With DFT (r2SCAN), we obtain for orthorhombic PbZnCd$_3$SeTe$_4$ (C222, No. 21) (cell parameters taken from Cd$_3$ZnHgSeTe$_4$) (remark: doubtful) a directionally averaged hole effective mass (harmonic mean) of 0.504 m_0.

Calculations on orthorhombic TiZrPbCaO$_6$ (Amm2, No. 38) with LDA+U (remark: doubtful) yield a directionally averaged hole effective mass (harmonic mean) of 5.148 m_0.